Calculated properties

We ran scalar-relativistic r²SCAN on an isolated Be⁰–Ca⁰ atom pair (lowest-energy electronic state found) and found that its E(next) − E(lowest) for the electron configurations found at R = 1.6 Å is 0.68 eV, its E(next) − E(lowest) for the electron configurations found at R = 1.8 Å is 0.72 eV, its E(next) − E(lowest) for the electron configurations found at R = 2 Å is 0.22 eV, its E(next) − E(lowest) for the electron configurations found at R = 2.2 Å is 0.29 eV, its E(next) − E(lowest) for the electron configurations found at R = 2.4 Å is 0.49 eV and its E(next) − E(lowest) for the electron configurations found at R = 2.6 Å is 0.08 eV.
When an isolated pair of neutral Te and Ba atoms (lowest electronic state found) is calculated with scalar-relativistic r²SCAN, the E(next) − E(lowest) for the electron configurations found at R = 0.35 Å is 0.31 eV, the E(next) − E(lowest) for the electron configurations found at R = 0.6 Å is 0.53 eV, the E(next) − E(lowest) for the electron configurations found at R = 0.7 Å is 0.70 eV, the E(next) − E(lowest) for the electron configurations found at R = 0.8 Å is 0.42 eV, the E(next) − E(lowest) for the electron configurations found at R = 0.9 Å is 0.22 eV and the E(next) − E(lowest) for the electron configurations found at R = 1 Å is 0.51 eV.
We ran scalar-relativistic r²SCAN on an isolated F⁰–Hf⁰ atom pair (lowest-energy electronic state found) and found that its E(next) − E(lowest) for the electron configurations found at R = 1.1 Å is 0.71 eV, its E(next) − E(lowest) for the electron configurations found at R = 1.2 Å is 0.97 eV and its E(next) − E(lowest) for the electron configurations found at R = 1.6 Å is 0.94 eV.
We ran scalar-relativistic r²SCAN on an isolated Al⁰–Sn⁰ atom pair (lowest-energy electronic state found) and found that its E(next) − E(lowest) for the electron configurations found at R = 0.3 Å is 0.60 eV, its E(next) − E(lowest) for the electron configurations found at R = 0.45 Å is 0.37 eV, its E(next) − E(lowest) for the electron configurations found at R = 0.5 Å is 0.33 eV, its E(next) − E(lowest) for the electron configurations found at R = 0.6 Å is 0.72 eV, its E(next) − E(lowest) for the electron configurations found at R = 0.9 Å is 0.52 eV and its E(next) − E(lowest) for the electron configurations found at R = 1 Å is 0.03 eV.
When an isolated pair of neutral Ti and Cd atoms (lowest electronic state found) is calculated with scalar-relativistic r²SCAN, the E(next) − E(lowest) for the electron configurations found at R = 0.35 Å is 0.12 eV, the E(next) − E(lowest) for the electron configurations found at R = 0.4 Å is 0.17 eV, the E(next) − E(lowest) for the electron configurations found at R = 0.45 Å is 0.35 eV, the E(next) − E(lowest) for the electron configurations found at R = 0.5 Å is 0.62 eV, the E(next) − E(lowest) for the electron configurations found at R = 0.6 Å is 0.04 eV and the E(next) − E(lowest) for the electron configurations found at R = 1.2 Å is 0.68 eV.
We ran scalar-relativistic r²SCAN on an isolated He⁰–In⁰ atom pair (lowest-energy electronic state found) and found that its E(next) − E(lowest) for the electron configurations found at R = 0.5 Å is 0.19 eV, its E(next) − E(lowest) for the electron configurations found at R = 0.6 Å is 0.13 eV, its E(next) − E(lowest) for the electron configurations found at R = 0.7 Å is 0.13 eV, its E(next) − E(lowest) for the electron configurations found at R = 0.8 Å is 0.53 eV, its E(next) − E(lowest) for the electron configurations found at R = 0.9 Å is 0.96 eV and its E(next) − E(lowest) for the electron configurations found at R = 2.2 Å is 0.94 eV.
We ran scalar-relativistic r²SCAN on an isolated Co⁰–Re⁰ atom pair (lowest-energy electronic state found) and found that its E(next) − E(lowest) for the electron configurations found at R = 1.4 Å is 0.26 eV, its E(next) − E(lowest) for the electron configurations found at R = 1.5 Å is 0.04 eV, its E(next) − E(lowest) for the electron configurations found at R = 1.6 Å is 0.35 eV, its E(next) − E(lowest) for the electron configurations found at R = 1.8 Å is 0.21 eV and its E(next) − E(lowest) for the electron configurations found at R = 2 Å is 0.75 eV.
We ran scalar-relativistic r²SCAN on an isolated Cl⁰–Sc⁰ atom pair (lowest-energy electronic state found) and found that its E(next) − E(lowest) for the electron configurations found at R = 0.15 Å is 0.49 eV, its E(next) − E(lowest) for the electron configurations found at R = 0.2 Å is 0.02 eV, its E(next) − E(lowest) for the electron configurations found at R = 0.25 Å is 0.22 eV, its E(next) − E(lowest) for the electron configurations found at R = 0.3 Å is 0.77 eV, its E(next) − E(lowest) for the electron configurations found at R = 0.35 Å is 0.19 eV and its E(next) − E(lowest) for the electron configurations found at R = 0.4 Å is 0.87 eV.
When an isolated Co⁰–Ir⁰ atom pair (lowest-energy electronic state found) is calculated with scalar-relativistic r²SCAN, the E(next) − E(lowest) for the electron configurations found at R = 1.6 Å is 0.39 eV and the E(next) − E(lowest) for the electron configurations found at R = 1.8 Å is 0.51 eV.
We ran scalar-relativistic r²SCAN on an isolated Na⁰–Nb⁰ atom pair (lowest-energy electronic state found) and found that its E(next) − E(lowest) for the electron configurations found at R = 2.4 Å is 0.03 eV and its E(next) − E(lowest) for the electron configurations found at R = 2.6 Å is 0.07 eV.
When an isolated Si⁰–Fe⁰ atom pair (lowest-energy electronic state found) is calculated with scalar-relativistic r²SCAN, the E(next) − E(lowest) for the electron configurations found at R = 0.25 Å is 0.34 eV, the E(next) − E(lowest) for the electron configurations found at R = 0.5 Å is 0.70 eV, the E(next) − E(lowest) for the electron configurations found at R = 0.7 Å is 0.96 eV, the E(next) − E(lowest) for the electron configurations found at R = 0.8 Å is 0.48 eV, the E(next) − E(lowest) for the electron configurations found at R = 0.9 Å is 0.15 eV and the E(next) − E(lowest) for the electron configurations found at R = 1 Å is 0.71 eV.
When an isolated pair of neutral Ca and Fe atoms (lowest electronic state found) is calculated with scalar-relativistic r²SCAN, the E(next) − E(lowest) for the electron configurations found at R = 0.25 Å is 0.50 eV, the E(next) − E(lowest) for the electron configurations found at R = 0.45 Å is 0.64 eV, the E(next) − E(lowest) for the electron configurations found at R = 0.5 Å is 0.14 eV, the E(next) − E(lowest) for the electron configurations found at R = 1.3 Å is 0.38 eV, the E(next) − E(lowest) for the electron configurations found at R = 1.4 Å is 0.26 eV and the E(next) − E(lowest) for the electron configurations found at R = 1.5 Å is 0.79 eV.
When an isolated Kr⁰–I⁰ atom pair (lowest-energy electronic state found) is calculated with scalar-relativistic r²SCAN, the E(next) − E(lowest) for the electron configurations found at R = 3.5 Å is 0.16 eV.
When an isolated pair of neutral Al and Br atoms (lowest electronic state found) is calculated with scalar-relativistic r²SCAN, the E(next) − E(lowest) for the electron configurations found at R = 0.7 Å is 0.28 eV, the E(next) − E(lowest) for the electron configurations found at R = 0.8 Å is 0.69 eV and the E(next) − E(lowest) for the electron configurations found at R = 0.9 Å is 0.93 eV.
We ran scalar-relativistic r²SCAN on an isolated Xe⁰–Hg⁰ atom pair (lowest-energy electronic state found) and found that its E(next) − E(lowest) for the electron configurations found at R = 0.45 Å is 0.42 eV, its E(next) − E(lowest) for the electron configurations found at R = 0.5 Å is 0.01 eV, its E(next) − E(lowest) for the electron configurations found at R = 0.6 Å is 0.91 eV, its E(next) − E(lowest) for the electron configurations found at R = 0.7 Å is 0.27 eV, its E(next) − E(lowest) for the electron configurations found at R = 0.8 Å is 0.45 eV and its E(next) − E(lowest) for the electron configurations found at R = 0.9 Å is 0.55 eV.
When an isolated He⁰–V⁰ atom pair (lowest-energy electronic state found) is calculated with scalar-relativistic r²SCAN, the E(next) − E(lowest) for the electron configurations found at R = 0.9 Å is 0.26 eV, the E(next) − E(lowest) for the electron configurations found at R = 1 Å is 0.01 eV, the E(next) − E(lowest) for the electron configurations found at R = 1.1 Å is 0.19 eV, the E(next) − E(lowest) for the electron configurations found at R = 1.2 Å is 0.34 eV, the E(next) − E(lowest) for the electron configurations found at R = 1.3 Å is 0.46 eV and the E(next) − E(lowest) for the electron configurations found at R = 1.4 Å is 0.54 eV.